DFT results

PET-OMat-S (machine-learned potential) predicts that BaO6PtTe [P312] has a volume of 16 Å³/atom. r2SCAN gives scheelite-type BaO4W (-1% biaxial strain in the (001) plane) a lattice constant a of 5.588 Å, a lattice constant c of 12.82 Å, a density of 6.393 g/cm³, a mean distance to the nearest neighbour of 1.944 Å, a shortest distance from Ba to its first shell of neighbours of 2.751 Å and a longest distance from Ba to its first shell of neighbours of 2.763 Å. Experiment gives unstrained BaO4W (tetragonal, I41/a) a = 5.64, c = 12.7 Å and a density of 6.4 g/cm³. TASK gives Ir5Ru intermetallic [P4/mmm] a density of states within about 0.2 eV of the Fermi level of 0.874 states/eV per atom. evGW@r2SCAN gives AsB3N2 [C222] a calculated smallest direct gap of 1.983 eV. DD-PBE0 predicts that CsBr (cesium bromide) [P63/mmc] has a calculated smallest direct gap of 7.338 eV. As measured, CsBr (CsCl type, Pm-3m) has a band gap of 7.3 eV (mostly low-temperature values). r2SCAN+D3(BJ) gives Pd2Zn3 [R-3m] a density of states within about 0.2 eV of the Fermi level of 0.187 states/eV per atom. PBEsol+DMFT gives Sc3CoNi2 intermetallic [P4/mmm] a calculated band gap of 0.0 eV. HSE06 predicts that TaNbRuCu intermetallic [P2/m] has a volume of 15 Å³/atom. r2SCAN gives MgCd3 intermetallic [I4/mmm] a density of states within about 0.2 eV of the Fermi level of 0.356 states/eV per atom, a Drude plasma energy (mean over directions) of 9.230 eV, a Drude plasma energy (in the basal plane) of 9.177 eV, a Drude plasma energy (along c) of 9.334 eV, a resistivity times mean free path, ρλ (mean over directions) of 8.387 10⁻¹⁶ Ω m² and a resistivity times mean free path, ρλ (in the basal plane) of 8.548 10⁻¹⁶ Ω m². HSE06 gives TaTiSn2C4 (tantalum titanium tin carbide) [P3m1] a density of states within about 0.2 eV of the Fermi level of 0.160 states/eV per atom. LDA predicts that Al2AsGa2N3 [P3m1] has a volume of 13 Å³/atom. r2SCAN predicts that HfInSSe [R3m] has a calculated band gap of 0.0 eV. rVV10 gives Al4TeSe2S [Pm] a lowest optical phonon at the zone centre (negative if imaginary) of 60.02 cm⁻¹. r2SCAN+D4 predicts that BeMgZn2S4 [P-42m] has a mean electronic relative permittivity of 4.886, a long-wavelength refractive index (mean over directions) of 2.211 and a birefringence (extraordinary less ordinary index) of 0.000. optB88-vdW predicts that WRhO4 [Cmmm] has a density of states within about 0.4 eV of the Fermi level of 0.257 states/eV per atom. r2SCAN gives Tl2VF6 (thallium vanadium fluoride) [Fm-3m] (+1.6% uniaxial strain along [111], other dimensions held) (remark: doubtful: the cells may be in different spin or electronic states, so their differences needn't come from the stated change) a density of states within about 0.2 eV of the Fermi level of 0.593 states/eV per atom, a largest spin moment on one atom of 0.872 μB and an energy relative to the unstrained cell of -8.104 meV/atom.